When NiScSb in F-43m, no. 216 (lattice parameters set to LuNiSb values) is calculated with AM05+U, the K_0 is 81 GPa.
When Co5FeGe2 in I4/mmm, no. 139 is calculated with MACE-MPA-0 (machine-learned potential), the K_0 is 196 GPa.
When Sn2PbZnO6 in R3, no. 146 is calculated with MACE-MPA-0 (machine-learned potential), the K_0 is 141 GPa.
When AgTaO3 in Pm-3m is calculated with LDA, the K_0 is 241 GPa.
When ZnLiCsF6 in P-31c, no. 163 is calculated with PET-MAD-S 1.6 (machine-learned potential), the K_0 is 23 GPa.
When BaSrIn2 in R3m is calculated with PBEsol, the K_0 is 19 GPa.
When BiCrO3 in Pm-3m, no. 221 is calculated with PBEsol (remark: not the ground state), the K_0 is 204 GPa.
When Ni5Al in Pmmn is calculated with r2SCAN, the K_0 is 204 GPa.
When GaAuTi in P-6m2, no. 187 is calculated with PET-MAD-S 1.6 (machine-learned potential) (remark: doubtful: it relaxed to a cell whose proportions differ from the given one's by over 8%), the K_0 is 129 GPa.
We ran rVV10 on CdMgCl2 in C2/m, no. 12 and found that its K_0 is 17 GPa.
When Mn5Fe in P4/mmm, no. 123 is calculated with SevenNet-l3i5 (machine-learned potential), the K_0 is 259 GPa.
When Ag6CaGe2 in P4/mmm, no. 123 (lattice parameters set to CaAg6Sn2 values) is calculated with r2SCAN, the K_0 is 43 GPa.
When FeGa in Pm-3m, no. 221 is calculated with PBEsol, the K_0 is 199 GPa.
When CuCrTa2 in P4/mmm, no. 123 is calculated with PET-OMat-S (machine-learned potential), the K_0 is 198 GPa.
We ran PBEsol on Al6PtRh5 in Cmmm, no. 65 and found that its K_0 is 210 GPa.
We ran HSE06 on Al2Cr3MoC2 in P3m1, no. 156 and found that its K_0 is 219 GPa.